Computed values

transition-state theory on rev-vdW-DF2//r2SCAN+rVV10 run on α-cristobalite SiO2(101) with 4.9 single silanols per nm², reaction La-O-H* + GaMe3 → La-O-GaMe2* + CH4 (next cycle's ligand exchange; following O-H* + LaCp3 → O-La(C5H5)2* + CpH and then O-La(C5H5)2* + H2O → O-La(C5H5)(OH)* + CpH and then O-La(C5H5)(OH)* + H2O → O-La(OH)2* + CpH; the grafted La is bonded to two O and two OH of the surface), 1.63 nm² cell (remark: r2SCAN+rVV10 missed its lab check on barriers; the starting surface has a lower form) finished: log10 reaction rate (s⁻¹ per free site, from the gas, 1 Torr, 200 °C) = -1.0, log10 reaction rate (s⁻¹ per free site, from the gas, 1 Torr, 300 °C) = -0.7, log10 reaction rate (s⁻¹ per free site, from the gas, 1 Torr, 400 °C) = -0.6, log10 k for the surface reaction of the adsorbed reactant (k in s⁻¹, 100 °C) = -3.0, log10 k for the surface reaction of the adsorbed reactant (k in s⁻¹, 200 °C) = 0.3, log10 k for the surface reaction of the adsorbed reactant (k in s⁻¹, 300 °C) = 2.5
transition-state theory on ωB97M-V//r2SCAN+rVV10 run on Ge(110)-H surface, reaction GaCl3(g) + H* → GaCl2* + HCl(g) (exchange with a surface group; the two bonds swap partners) at a surface Ge atom, A = 1.36 nm² per surface cell (remark: not checked against measurements) finished: base-10 logarithm of the per-site rate (s⁻¹, per free site) of barrier crossing from the gas at 1 Torr and 300 °C = -6.7, base-10 logarithm of the per-site rate (s⁻¹, per free site) of barrier crossing from the gas at 1 Torr and 400 °C = -5.4, base-10 logarithm of the per-site rate (s⁻¹, per free site) of barrier crossing from the gas at 1 Torr and 500 °C = -4.3, log10 k (s⁻¹) for barrier crossing from the adsorbed state, 300 °C = -0.6, log10 k (s⁻¹) for barrier crossing from the adsorbed state, 400 °C = 1.5, log10 k (s⁻¹) for barrier crossing from the adsorbed state, 500 °C = 3.0
transition-state theory on r2SCAN+rVV10 run on amorphous Si3N4 with 4.3 F and 4.3 NH per nm², etch step (*N)2SiF2 + H(g) → (*N)SiF2• + *NH (H• breaking the Si-N back bond, from the N side; once the site has reacted with 1 HF), at a site with one Si that starts bonded to F at 1.58, F at 1.58, N at 1.72 and N at 1.74 Å, whose 1.74 Å bond breaks, 1.16 nm² cell (remark: this method missed its lab check on barriers; a lower path may exist; its edge-sharing tetrahedra may be unusually reactive; one patch of a glass that a learned potential made; one site of one small amorphous model; semilocal DFT tends to lower or remove radicals' barriers; the surface is metastable, as it has a lower form) finished: log10 reaction rate (s⁻¹ per free site, from gas, 1 Torr, 25 °C) = -15.4, log10 reaction rate (s⁻¹ per free site, from gas, 1 Torr, 250 °C) = -6.7, log10 reaction rate (s⁻¹ per free site, from gas, 1 Torr, 600 °C) = -2.0, log₁₀ of the surface reaction rate constant k (s⁻¹) from the adsorbed state at 25 °C = -10.5